DFT results

cubic InPdCoZr in F-43m by DFT (r2SCAN) → net magnetization 0.00 μ_B/atom
orthorhombic Sn2La5C2 in Pbam by DFT (r2SCAN) → net magnetization 0.00 μ_B/atom
hexagonal NiK3Cs2As2 in P63/mmc by r2SCAN+rVV10 → net magnetization 0.00 μ_B/atom
orthorhombic CuPtZrHf in Amm2 by DFT (r2SCAN) → net magnetization 0.07 μ_B/atom
BiFePtO6 in P-31c by r2SCAN+U → net magnetization 0.00 μ_B/atom
monoclinic Ta2Zn2CuO8 in C2/c by r2SCAN+U → net magnetization 0.08 μ_B/atom
tetragonal Pt4MoV in P4/mmm by DFT (r2SCAN) → net magnetization 0.00 μ_B/atom
orthorhombic Al10Fe2La in Cmcm by DFT (r2SCAN) → net magnetization 0.00 μ_B/atom
monoclinic Zr2PdAgF11 in C2/m by DFT (r2SCAN) → net magnetization 0.00 μ_B/atom
triclinic NiPb2LiO6 in P1 by r2SCAN+U → net magnetization 0.10 μ_B/atom
cubic Ti3Te in Pm-3n by DFT (r2SCAN) → net magnetization 0.35 μ_B/atom
hexagonal CoMnAs in P-62m by DFT (r2SCAN) → net magnetization 1.44 μ_B/atom
CaV2(PO4)2 in C2/c by r2SCAN+U → net magnetization 0.00 μ_B/atom
GdHTe in P-6m2 by DFT (r2SCAN) → net magnetization 0.00 μ_B/atom
Mn2Pt3Al in Cmmm by DFT (r2SCAN) → net magnetization 0.00 μ_B/atom
monoclinic CrCu2K3Cl9 in C2/m by r2SCAN+U → net magnetization 0.27 μ_B/atom
Ti2InSn in P4/mmm by DFT (r2SCAN) → net magnetization 0.00 μ_B/atom
monoclinic FeZr3Ge3 in C2/m by DFT (r2SCAN) → net magnetization 0.00 μ_B/atom
monoclinic Np2CrK2Se6 in C2/m by r2SCAN+rVV10 → net magnetization 0.91 μ_B/atom
tetragonal Ga2Ru4MgSc in P4/mmm by DFT (r2SCAN) → net magnetization 0.23 μ_B/atom
CeMnIrSi2 in I-4m2 by DFT (r2SCAN) → net magnetization 0.00 μ_B/atom
trigonal NiTlKF6 in P-31c by r2SCAN+U → net magnetization 0.22 μ_B/atom
rhombohedral CdK6F12 in R-3 by DFT (r2SCAN) → net magnetization 0.21 μ_B/atom
tetragonal ordered Ba0.2Sr0.8In in P4/mmm by DFT (r2SCAN) → net magnetization 0.00 μ_B/atom